Computed values

At the r2SCAN+U level, Mn2P5O16 [P2/c] shows a compression modulus of 49 GPa.
According to r2SCAN, Au2SiBi [R-3m] has a compression modulus of 100 GPa.
At the r2SCAN level, ordered LaMg0.5Zn1.5In2 [P-4m2] shows a compression modulus of 63 GPa.
At the r2SCAN level, MgTaIr2 [I4/mmm] shows a compression modulus of 241 GPa.